Compound; System; Theory; Remark; Result
interstitial O near the interface of HfO2/SiO2 on Si(110); 0.7 Å into the amorphous SiO2 from interface 1, the upper (110) face of Si against SiO2, bonded to 2 Si at charge 0, bonded to 2 Si at charge -2; r2SCAN; "one site in one model; one charge is only metastable; its rebonding leaves an atom further out short of a bond; its depth differs with its charge; the same calculation in HSE06 missed its lab check"; energy of the -1/-2 charge transition level above the valence-band maximum of silicon 0.86 eV
Se_Si + H near the SiO2/Si(001) interface; 3.7 Å on the silicon side of interface no. 1; r2SCAN; "one site in one model; one charge is only metastable; the same calculation in HSE06 missed its lab check"; "energy of the +1/0 charge transition level above the valence-band maximum of silicon 0.87 eV; energy of the 0/-1 charge transition level above the valence-band maximum of silicon 1.07 eV"
interstitial iron near the interface between Si4O5N2 and Si(001); 0.2 Å into the Si from interface 2, bonded to 1 N + 4 Si at charge +2, bonded to 1 N + 5 Si at charge -1; HSE06; "one site in one model; one charge is only metastable; includes a wider rearrangement of the stack; not converged with the cell's size"; "energy of the +2/+1 charge transition level above the valence-band maximum of silicon -1.04 eV; (+2/+1) charge transition level below the CBM of Si 2.16 eV; trap energy E_T − E_V for the +2/+1 transition, with respect to the a-Si4O5N2 valence band 1.18 eV; (+2/+1) charge transition level below the CBM of amorphous Si4O5N2 4.83 eV; energy of the 0/-1 charge transition level above the valence-band maximum of silicon 1.98 eV; (0/-1) charge transition level below the CBM of Si -0.85 eV"
oxygen vacancy with added hydrogen near the interface between HfO2 and (001) silicon; 1.1 Å into the amorphous HfO2 from interface 1, the upper (001) face of silicon against HfO2; HISS; "one site in one model; a metastable level in HSE06; includes a wider rearrangement of the stack; its depth differs with its charge; the same calculation in HSE06 missed its lab check"; energy of the 0/-1 charge transition level above the valence-band maximum of silicon 0.88 eV
N_Si in the vicinity of the Si2N2O/Si(001) interface; 3.9 Å on the silicon side of interface no. 1; TASK; "one site in one model; one charge is only metastable; the same calculation in HSE06 missed its lab check"; energy of the +1/0 charge transition level above the valence-band maximum of silicon -0.61 eV